Relaxed structures from a DFT study of Cd on In's site at the In core of the 90° Shockley partial in InP (F-43m)

They can include metastable forms and reference structures, such as a clean host or a free molecule. Learned potentials proposed many of the starting structures, and made any amorphous part.

The defect in the dipole's cell (CdIn287P288, charge +1), relaxed in r2SCAN:
576
Lattice="20.4103 -20.5032 0.021 22.9027 20.5032 -0.0398 0 0 16.707" pbc="T T T"
In 23.621 -16.657 0.014
P 11.417 -10.673 0.022
P 28.303 -7.257 -0.003
In 8.969 -6.357 0.015
In 30.702 -6.424 0.019
P 30.783 -3.859 0.005
P 37.697 -3.929 -0.003
P 8.891 -3.788 0.017
In 3.973 -2.982 0.01
In 1.123 0.427 0.007
In 8.312 0.428 0.049
P 36.879 2.934 -0.008
P 17.422 6.433 -0.006
P 24.594 6.421 -0.01
P 31.881 6.358 0.038
In 34.305 7.246 -0.007
In 19.819 7.273 -0.011
In 27.016 7.269 -0.003
P 12.649 9.801 -0.016
P 19.837 9.825 -0.001
P 27.056 9.831 -0.007
In 15.044 10.633 0.028
In 22.233 10.689 -0.012
In 29.476 10.69 0.007
P 22.186 13.248 -0.017
P 29.456 13.258 -0.014
In 17.395 14.027 -0.006
In 24.591 14.102 -0.022
In 19.643 17.492 -0.032
P 3.555 -0.443 0.078
In 31.864 3.779 0.111
P 15.008 13.18 0.085
In 33.187 -3.085 0.286
P 33.936 -0.615 0.901
P 36.009 -0.629 1.741
In 11.563 0.656 1.936
In 12.67 -6.334 2.038
P 12.747 -3.752 1.959
P 30.052 -0.495 2.002
P 22.935 -0.431 2.047
In 25.379 0.446 1.984
In 40.855 0.446 2.039
In 6.756 3.906 2.044
In 9.055 7.301 2.034
In 23.23 17.508 2.049
P 22.852 20.055 2.047
P 17.628 -17.51 2.089
In 20.038 -16.651 2.095
P 19.914 -14.098 2.092
P 27.081 -14.055 2.07
In 15.03 -13.273 2.098
In 22.319 -13.242 2.092
P 15.036 -10.693 2.093
P 22.286 -10.686 2.085
P 29.447 -10.665 2.076
In 31.858 -9.888 2.085
In 10.211 -9.776 2.115
In 17.464 -9.833 2.092
In 24.683 -9.82 2.086
P 31.845 -7.353 2.089
P 17.519 -7.266 2.094
P 24.721 -7.266 2.08
P 10.227 -7.188 2.105
In 19.945 -6.411 2.086
In 27.119 -6.417 2.081
P 27.227 -3.86 2.069
P 5.237 -3.813 2.108
P 20.097 -3.85 2.085
In 36.517 -3.142 2.1
In 15.26 -2.962 2.055
In 22.522 -2.972 2.071
In 29.623 -3.035 2.09
In 7.658 -2.914 2.138
P 15.727 -0.449 2.092
In 4.82 0.434 2.13
In 18.161 0.407 2.076
P 4.401 2.976 2.075
P 18.459 2.966 2.06
P 25.698 2.993 2.055
P 11.383 3.148 2.057
In 35.545 3.717 2.079
In 20.865 3.842 2.066
In 28.155 3.824 2.068
In 13.8 3.95 2.085
P 35.507 6.314 2.068
P 20.99 6.401 2.078
P 28.237 6.391 2.078
P 13.823 6.481 2.086
In 30.672 7.235 2.13
In 16.237 7.262 2.087
In 23.394 7.275 2.078
P 16.242 9.807 2.111
P 23.434 9.836 2.079
P 30.702 9.816 2.095
In 18.634 10.66 2.089
In 25.845 10.696 2.079
P 18.587 13.212 2.091
P 25.817 13.26 2.07
In 20.974 14.084 2.074
In 28.234 14.127 2.076
P 20.843 16.64 2.056
In 34.227 -6.536 2.22
P 7.298 -0.364 2.246
P 33.033 2.884 2.248
P 34.168 -3.999 2.407
In 32.355 0.417 2.649
P 12.348 -0.485 4.03
In 28.828 0.43 4.032
In 37.09 0.425 3.992
In 11.609 -2.971 4.115
P 26.443 -0.438 4.119
P 39.572 -0.439 4.057
In 1.15 0.431 4.149
In 21.752 0.435 4.146
P 14.922 3 4.15
P 22.063 2.984 4.148
P 36.851 2.968 4.148
In 39.291 3.834 4.13
In 24.487 3.853 4.143
P 10.244 6.526 4.136
P 24.446 16.649 4.141
In 19.643 17.525 4.132
P 21.232 -17.523 4.181
In 23.629 -16.661 4.186
P 16.277 -14.11 4.18
P 23.507 -14.108 4.18
In 18.698 -13.254 4.178
In 25.897 -13.246 4.177
P 11.419 -10.687 4.195
P 18.679 -10.694 4.174
P 25.853 -10.696 4.173
In 28.246 -9.862 4.169
In 13.835 -9.783 4.175
In 21.091 -9.836 4.173
P 21.142 -7.277 4.167
P 28.248 -7.323 4.171
P 13.864 -7.199 4.159
In 30.66 -6.587 4.183
In 16.314 -6.381 4.178
In 23.546 -6.405 4.166
In 9.023 -6.263 4.2
P 30.642 -4.064 4.162
P 37.707 -3.903 4.202
P 16.429 -3.815 4.179
P 23.687 -3.849 4.157
P 9.046 -3.653 4.209
In 3.946 -2.99 4.186
In 18.896 -2.977 4.166
In 26.091 -2.984 4.154
P 3.563 -0.445 4.17
P 19.304 -0.436 4.187
In 14.736 0.45 4.222
P 29.352 2.949 4.178
P 7.861 3.112 4.164
In 17.325 3.844 4.159
In 10.223 4.002 4.192
P 31.876 6.349 4.242
P 17.403 6.397 4.176
P 24.606 6.416 4.158
In 34.308 7.229 4.163
In 12.649 7.312 4.175
In 19.802 7.253 4.167
In 27.026 7.276 4.162
P 12.639 9.845 4.174
P 19.828 9.807 4.173
P 27.074 9.845 4.163
In 15.052 10.62 4.208
In 22.224 10.678 4.167
In 29.497 10.722 4.175
P 22.178 13.235 4.161
P 29.503 13.305 4.161
In 17.397 14.045 4.185
In 24.58 14.093 4.156
In 31.847 3.77 4.33
P 15.029 13.158 4.262
In 8.359 0.6 4.412
In 32.929 -3.123 4.486
P 32.255 -0.633 5.125
In 10.82 0.604 5.747
P 30.175 -0.627 5.944
P 36.128 -0.502 6.137
In 40.829 0.43 6.147
P 17.534 -7.265 6.249
P 20.107 -3.853 6.24
In 29.584 -3.12 6.234
In 22.529 -2.977 6.245
P 22.933 -0.436 6.23
In 25.345 0.461 6.228
P 18.482 2.974 6.25
P 25.678 3.004 6.242
P 11.428 3.053 6.202
In 20.889 3.841 6.242
In 13.814 3.89 6.25
In 28.121 3.854 6.238
P 13.83 6.436 6.242
In 9.05 7.305 6.241
In 23.4 7.267 6.247
P 25.803 13.24 6.243
In 20.976 14.094 6.246
In 28.216 14.099 6.244
P 20.839 16.653 6.224
In 23.228 17.521 6.227
P 22.865 20.072 6.194
P 17.603 -17.522 6.262
In 20.021 -16.667 6.267
P 19.903 -14.111 6.269
P 27.075 -14.059 6.282
In 22.31 -13.254 6.269
In 15.073 -13.231 6.27
P 15.055 -10.665 6.259
P 22.278 -10.696 6.264
P 29.444 -10.659 6.265
In 31.85 -9.864 6.289
In 10.216 -9.78 6.283
In 17.482 -9.825 6.261
In 24.674 -9.829 6.259
P 24.708 -7.276 6.257
P 31.844 -7.326 6.297
P 10.231 -7.192 6.283
In 19.956 -6.41 6.252
In 27.107 -6.444 6.26
In 12.673 -6.324 6.272
P 27.191 -3.891 6.254
P 5.201 -3.85 6.268
P 12.743 -3.736 6.288
In 36.511 -3.049 6.274
In 7.607 -2.93 6.281
In 15.251 -2.928 6.289
P 6.996 -0.436 6.33
In 4.624 0.425 6.305
In 18.123 0.429 6.295
P 4.373 2.981 6.267
In 35.639 3.84 6.278
In 6.737 3.896 6.279
P 20.996 6.401 6.252
P 28.227 6.413 6.258
P 35.556 6.399 6.254
In 16.232 7.255 6.27
In 30.659 7.261 6.305
P 16.242 9.801 6.295
P 23.432 9.826 6.253
P 30.698 9.834 6.27
In 18.637 10.651 6.263
In 25.843 10.68 6.251
P 18.596 13.202 6.263
In 34.238 -6.525 6.366
P 15.661 -0.387 6.413
P 33.217 2.939 6.43
P 34.193 -3.982 6.483
In 33.847 0.464 6.821
P 10.549 -0.452 8.078
P 26.639 -0.428 8.242
In 29.127 0.439 8.184
In 37.368 0.402 8.17
In 28.268 -9.803 8.349
P 21.141 -7.269 8.345
P 13.898 -7.241 8.334
In 16.339 -6.409 8.342
In 23.548 -6.399 8.346
P 16.49 -3.855 8.33
P 23.697 -3.837 8.336
In 18.935 -2.994 8.336
In 26.102 -2.956 8.335
In 11.27 -2.923 8.276
P 19.375 -0.461 8.318
P 39.758 -0.454 8.283
In 21.776 0.441 8.312
P 36.88 2.933 8.346
P 7.927 2.984 8.335
P 22.071 2.989 8.334
P 29.386 2.979 8.306
P 15.003 3.112 8.337
In 39.295 3.847 8.326
In 10.28 3.911 8.299
In 17.381 3.906 8.343
In 24.488 3.867 8.333
P 24.597 6.421 8.342
P 10.248 6.454 8.308
In 34.305 7.244 8.346
In 12.649 7.267 8.329
In 19.834 7.285 8.344
P 12.646 9.805 8.338
P 27.052 9.826 8.346
In 22.238 10.694 8.341
P 29.44 13.242 8.34
P 22.185 13.251 8.337
In 17.395 14.028 8.347
In 24.589 14.103 8.332
P 24.457 16.659 8.316
In 19.645 17.493 8.322
P 21.215 -17.526 8.361
In 23.607 -16.658 8.37
P 16.281 -14.098 8.363
P 23.506 -14.1 8.361
In 18.703 -13.248 8.36
In 25.886 -13.197 8.355
P 11.417 -10.675 8.376
P 18.679 -10.688 8.352
P 25.87 -10.649 8.351
In 13.844 -9.812 8.354
In 21.092 -9.829 8.352
P 28.301 -7.251 8.353
In 8.95 -6.379 8.373
In 30.701 -6.42 8.373
P 30.782 -3.855 8.359
P 37.698 -3.928 8.351
P 8.852 -3.821 8.375
In 3.964 -2.983 8.365
P 3.544 -0.444 8.432
In 1.116 0.424 8.362
In 8.165 0.41 8.418
P 17.441 6.447 8.354
P 31.88 6.358 8.391
In 27.017 7.265 8.35
P 19.842 9.835 8.353
In 15.043 10.633 8.383
In 29.471 10.679 8.361
P 15.008 13.18 8.439
In 14.538 0.601 8.528
In 31.863 3.779 8.463
In 33.187 -3.083 8.64
P 33.937 -0.613 9.255
In 12.057 0.607 9.822
P 36.009 -0.628 10.095
P 12.76 -3.725 10.288
In 25.4 0.449 10.332
P 17.627 -17.511 10.445
P 19.913 -14.099 10.449
P 27.078 -14.06 10.426
In 22.317 -13.242 10.449
P 15.037 -10.696 10.448
P 22.285 -10.686 10.441
P 29.443 -10.665 10.428
In 31.853 -9.882 10.436
In 17.467 -9.842 10.442
In 24.682 -9.817 10.442
P 17.526 -7.278 10.437
P 24.719 -7.262 10.436
P 31.843 -7.347 10.442
In 19.949 -6.416 10.435
In 27.117 -6.413 10.437
In 12.676 -6.307 10.387
P 20.107 -3.855 10.431
P 27.225 -3.855 10.425
In 22.529 -2.971 10.422
In 29.622 -3.033 10.444
In 15.289 -2.94 10.395
P 15.922 -0.452 10.405
P 30.047 -0.492 10.355
P 22.965 -0.431 10.387
In 18.292 0.424 10.43
In 40.861 0.445 10.399
P 4.387 2.974 10.43
P 11.426 3.049 10.376
P 18.509 2.98 10.426
P 25.705 2.996 10.411
In 35.544 3.716 10.432
In 28.16 3.827 10.423
In 6.745 3.897 10.393
In 20.902 3.855 10.428
In 13.786 3.958 10.396
P 35.506 6.313 10.422
P 21.005 6.411 10.433
P 28.241 6.393 10.433
P 13.839 6.488 10.43
In 9.052 7.3 10.382
In 16.247 7.271 10.442
In 23.405 7.281 10.433
P 23.437 9.84 10.433
P 30.706 9.819 10.449
In 18.638 10.666 10.443
In 25.847 10.697 10.433
P 18.589 13.217 10.446
P 25.814 13.258 10.425
In 20.975 14.087 10.429
In 28.229 14.122 10.432
P 20.844 16.643 10.412
In 23.231 17.51 10.406
P 22.861 20.058 10.414
In 20.037 -16.652 10.454
In 15.03 -13.275 10.452
In 10.216 -9.771 10.469
P 10.235 -7.184 10.456
P 5.226 -3.82 10.463
In 36.518 -3.141 10.454
In 7.647 -2.925 10.501
In 4.785 0.43 10.502
In 30.675 7.237 10.484
P 16.247 9.814 10.465
In 34.227 -6.534 10.574
P 7.24 -0.385 10.638
P 33.031 2.885 10.602
P 34.168 -3.997 10.761
In 32.352 0.417 11.002
P 12.345 -0.419 12.204
In 37.09 0.426 12.346
In 11.65 -2.885 12.444
P 39.572 -0.439 12.413
In 28.827 0.432 12.391
P 21.234 -17.523 12.541
In 23.631 -16.662 12.545
P 16.276 -14.109 12.535
P 23.508 -14.109 12.537
In 18.697 -13.252 12.534
In 25.898 -13.247 12.53
P 11.42 -10.684 12.549
P 18.678 -10.693 12.53
P 25.853 -10.696 12.528
In 28.246 -9.862 12.522
In 13.834 -9.777 12.526
In 21.09 -9.834 12.529
P 21.14 -7.275 12.523
P 28.247 -7.322 12.525
P 13.864 -7.192 12.505
In 30.659 -6.586 12.538
In 16.32 -6.394 12.517
In 23.543 -6.401 12.521
In 9.035 -6.248 12.546
P 30.641 -4.063 12.516
P 16.448 -3.838 12.508
P 23.685 -3.844 12.514
In 3.948 -2.992 12.543
In 18.909 -2.984 12.512
In 26.09 -2.979 12.511
P 19.409 -0.456 12.53
P 26.441 -0.433 12.48
In 1.158 0.431 12.522
In 14.749 0.403 12.471
In 21.824 0.437 12.505
P 14.926 2.976 12.458
P 22.081 2.99 12.515
P 29.353 2.951 12.535
P 36.85 2.968 12.502
P 7.875 3.098 12.501
In 17.317 3.834 12.505
In 39.291 3.835 12.486
In 24.499 3.86 12.504
In 10.248 3.972 12.451
P 17.409 6.392 12.526
P 24.613 6.421 12.515
P 10.25 6.506 12.47
In 34.308 7.231 12.517
In 12.646 7.317 12.506
In 19.805 7.253 12.52
In 27.033 7.281 12.517
P 19.83 9.808 12.526
P 12.638 9.85 12.521
P 27.08 9.85 12.517
In 22.225 10.679 12.521
In 29.502 10.729 12.528
P 22.18 13.236 12.516
P 29.513 13.312 12.512
In 17.398 14.046 12.54
In 24.582 14.094 12.511
P 24.447 16.65 12.498
In 19.643 17.525 12.488
P 37.708 -3.902 12.556
P 9.076 -3.639 12.551
P 3.574 -0.445 12.565
P 31.877 6.351 12.597
In 15.052 10.623 12.56
P 15.029 13.16 12.615
In 31.848 3.772 12.685
In 32.928 -3.122 12.84
In 8.365 0.585 12.761
P 32.253 -0.633 13.479
In 10.891 0.657 13.971
P 30.174 -0.628 14.3
P 36.125 -0.502 14.49
In 40.826 0.431 14.504
P 11.424 3.093 14.518
In 13.808 3.906 14.525
P 17.605 -17.52 14.617
In 20.023 -16.664 14.625
P 19.903 -14.108 14.625
P 27.085 -14.063 14.632
In 22.31 -13.252 14.624
In 15.072 -13.228 14.623
P 15.053 -10.661 14.61
P 22.277 -10.694 14.62
P 29.448 -10.667 14.614
In 31.853 -9.867 14.64
In 10.217 -9.773 14.636
In 17.48 -9.821 14.616
In 24.674 -9.828 14.612
P 17.529 -7.261 14.605
P 24.706 -7.274 14.612
P 10.236 -7.183 14.632
In 19.953 -6.409 14.61
In 27.107 -6.444 14.615
In 12.674 -6.307 14.616
P 20.104 -3.852 14.6
P 27.19 -3.891 14.61
P 5.217 -3.845 14.621
P 12.752 -3.719 14.623
In 29.583 -3.121 14.589
In 15.272 -2.964 14.618
In 22.527 -2.975 14.604
In 36.51 -3.049 14.628
In 7.632 -2.943 14.618
P 15.751 -0.458 14.602
P 22.941 -0.435 14.615
In 18.18 0.405 14.586
In 25.351 0.462 14.599
P 4.394 2.981 14.62
P 18.462 2.965 14.605
P 25.682 3.006 14.605
In 20.87 3.838 14.598
In 35.638 3.841 14.632
In 6.759 3.894 14.614
In 28.123 3.857 14.596
P 20.993 6.398 14.607
P 28.229 6.416 14.615
P 35.556 6.401 14.607
P 13.83 6.451 14.574
In 9.062 7.294 14.574
In 16.232 7.259 14.611
In 23.398 7.267 14.601
P 16.243 9.804 14.645
P 23.433 9.827 14.607
P 30.701 9.839 14.624
In 18.638 10.652 14.615
In 25.845 10.682 14.605
P 18.597 13.202 14.617
P 25.809 13.244 14.597
In 20.977 14.094 14.601
In 28.225 14.103 14.595
P 20.84 16.653 14.579
In 23.229 17.521 14.583
P 22.86 20.071 14.556
P 31.845 -7.329 14.65
In 34.238 -6.525 14.719
P 7.066 -0.441 14.727
In 4.677 0.428 14.685
In 30.661 7.265 14.66
P 34.192 -3.982 14.837
P 33.217 2.939 14.784
In 33.845 0.464 15.174
P 10.842 -0.358 16.465
In 29.126 0.438 16.543
In 37.364 0.402 16.522
In 11.322 -2.907 16.643
P 39.751 -0.455 16.635
P 26.638 -0.43 16.61
In 10.272 3.935 16.607
P 21.226 -17.524 16.714
P 16.28 -14.095 16.715
P 23.512 -14.1 16.712
In 18.701 -13.243 16.715
In 25.891 -13.198 16.702
P 18.676 -10.682 16.709
P 25.873 -10.65 16.702
In 13.843 -9.808 16.706
In 21.09 -9.826 16.707
In 28.273 -9.81 16.698
P 21.138 -7.266 16.703
P 13.894 -7.236 16.682
In 16.336 -6.406 16.701
In 23.546 -6.399 16.702
P 16.479 -3.85 16.696
P 23.694 -3.838 16.694
In 18.926 -2.991 16.693
In 26.1 -2.958 16.691
P 19.327 -0.452 16.692
In 21.741 0.438 16.683
Cd 15.022 0.676 16.685
P 7.94 2.986 16.687
P 22.055 2.985 16.688
P 29.387 2.978 16.662
P 14.896 3.149 16.672
In 39.294 3.849 16.679
In 17.315 3.889 16.685
In 24.476 3.866 16.689
P 10.255 6.469 16.66
In 12.66 7.263 16.673
P 24.464 16.659 16.669
